Calculated properties

formula & space group & method & result \\
\hline
Sb4Te4SeS & P2/m & r2SCAN+D3(BJ) & theoretical density 6.060 g/cc; average nearest-neighbour interatomic distance 2.952 Å; lattice constant a 7.230 Å; lattice constant b 4.171 Å; c lattice constant 10.36 Å; β (conventional cell) 103.5 ° \\
Bi$_2$CeLi$_3$ & P$\bar{3}$m1 & HSE06 & max. atomic spin moment m$_s$ 0.994 Bohr magnetons \\
AgPdHf$_4$ & Cmmm & WC & mean density of states in a window of roughly ±0.2 eV centred on E$_F$ 0.519 states/eV per atom \\
CaZnSi & I41md & HSE06 & formation energy per atom -0.4 eV per atom \\